First-principles data

formula  space group  system  theory  remark  result
Al1 Pt7  Fm-3m  -  r²SCAN  -  density of electronic states g(E) within roughly 0.4 eV on either side of the Fermi level 0.939 states/eV per atom
HfFePd6  P4/mmm  -  GGA-PBEsol  -  density of electronic states g(E) within roughly 0.4 eV on either side of the Fermi level 0.712 states/eV per atom; DOS spin polarization near EF -30.42 %; highest spin magnetic moment among all atomic sites 3.351 Bohr magnetons
Cu2AlBSe4  I-4  (100) surface, 8.1 Å film  r²SCAN  doubtful: the cells may differ in a second way, such as a distortion that only some of them made, so their differences needn't come from the stated change  VBM depth below vacuum 5.61 eV
Ca4 N1 Sb2  I4/mmm  (100) surface plane, 4.7 Å thick  GGA-PBEsol  -  surface energy 0.73 J m-2
Ba2 S1 Se3 Si1  P21/m  neutral Se vacancy (site 2 of 2), 28-atom simulation cell, with respect to the elemental phases  r²SCAN  -  formation energy 2.64 eV
hexagonal ZrO  P-62m  Sc substituting for Zr (6-fold site), 16.7% Sc  GGA-PBEsol  -  density of electronic states g(E) within roughly 0.4 eV on either side of the Fermi level 0.282 states/eV per atom
Cl4 Cs1 H2 Rb1  I422  (100) surface plane, 7.2 Å thick  HSE  -  calculated Eg (direct) 6.458 eV
Sn1 Te4 Zr1  -  2D slab  GGA-PBEsol  -  density of electronic states g(E) within roughly 0.4 eV on either side of the Fermi level 0.429 states/eV per atom
In3AlN4  Pmm2  Pb substituting for In (site 2 of 2), 1 in 12  MS-B86bl  -  calculated max. energy gap near EF 0.567 eV; calculated energy gap between occupied and unoccupied states 0.000 eV
Mg2 Pd9 W1  P4/mmm  -  r²SCAN  -  density of electronic states g(E) within roughly 0.4 eV on either side of the Fermi level 0.626 states/eV per atom
ordered In0.6Ga0.4N  Imm2  neutral N vacancy (site 1 of 3), supercell size: 30 atoms  HSE  -  calculated max. energy gap near EF 2.006 eV; calculated energy gap between occupied and unoccupied states 0.000 eV
Ag2 Sr1 Te2  I4/mmm  -  LDA  -  formation energy from the elements -0.68 eV atom⁻¹
Sc1 V2  I4/mmm  (110) surface plane, 6.7 Å thick  r²SCAN  -  mean nearest-neighbour (NN) spacing 2.526 Å; vertical distance between the film's topmost and bottommost nuclei 4.895 Å; shortest interatomic distance d_min 2.333 Å
Au1 Ni3 Sb8  R-3  -  PET-OMat-S (machine-learned potential)  -  minimum optical phonon frequency ω_min at the Γ point (imaginary modes negative) 67.96 cm⁻¹
Al5 In1 Sb6  Pm  neutral In vacancy, 48-atom simulation cell, with respect to the elemental phases  GGA-PBEsol  doubtful  formation energy 2.16 eV
Ge1 In1 Mg2 Sr1  I4mm  Au-for-Mg substitution, 1/10 substitution  HSE  -  energy of substitution -0.29 eV
CoCl3 (cobaltic chloride)  R-3  2D slab, 1 ML  LDA  doubtful  CBM effective mass 8.34 m0
Bi1 Hf1 Te1  R-3m  2D slab, N = 2 layers  r²SCAN+D3(BJ)  -  density of electronic states g(E) within roughly 0.2 eV on either side of the Fermi level 0.401 states/eV per atom
Ga2 Ge2 O7  C2/m  -  HSE  -  cell parameter a 6.093 Å; cell parameter along the b axis 8.479 Å; c lattice constant 4.891 Å; ρ 5.322 g/cc; mean nearest-neighbour (NN) spacing 1.783 Å; β angle of the conventional unit cell 101.6 degrees
La3Mo2WN6  C2/m  -  r²SCAN  -  V/N 14.4 Å^3/atom
I1 Pt1 Sr2  P21/m  neutral Sr vacancy (7-fold site), 32-atom simulation cell, with respect to the elemental phases  HSE  doubtful: it includes the strain energy of another functional's geometry  formation energy 1.45 eV
Hg4Zn3Te7  Cm  neutral Te vacancy (site 2 of 7), 42-atom cell  r²SCAN-L  -  calculated energy gap between occupied and unoccupied states 0.085 eV
Be1 Hg3 Te4  Amm2  Ag-for-Hg substitution (site 2 of 2), 1/12 substitution  r²SCAN+D4  -  energy of substitution 0.45 eV
K2 Li2 S1 Se1  P4mm  -  HSE  -  calculated max. energy gap near EF 3.780 eV; calculated energy gap between occupied and unoccupied states 3.780 eV